Calculated properties

crystal; space group; theory; ratio of absorption cross-section to particle volume for a small sphere suspended in water at wavelengths of 400 to 700 nm [μm²/μm³]; ratio of absorption cross-section to particle volume for a small sphere suspended in water at wavelengths of 700 to 1350 nm [μm²/μm³]
ZrPd2; I4/mmm; DFT (r2SCAN); 9.9; 8.4
Y3Pt2Ga7; Cmmm; DFT (r2SCAN); 19; 4.6
ordered Ba₀.₅Sr₀.₅LaSe₂; P2/m; r2SCAN+rVV10; 9.3; 29
Sc₅CaS₆; C2/m; DFT (r2SCAN); 47; 6.7
Al₅PtHf; P4/mmm; DFT (r2SCAN); 15; 5.2
RuTh₂B₁₀; Pbam; DFT (r2SCAN); 12; 8.7
PdMgLaGe₂; I-4m2; DFT (r2SCAN); 15; 6.6
Ni₂MgSc₆; Immm; DFT (r2SCAN); 20; 5.6
Ga₃Cu₂Ti; Cmmm; DFT (r2SCAN); 11; 5.9
Nb2AuSn; P4/mmm; DFT (r2SCAN); 15; 5.5
CuNi₂Sr; R3m; DFT (r2SCAN); 17; 5.7
PtSc₂Si₃; Fmmm; DFT (r2SCAN); 12; 5.5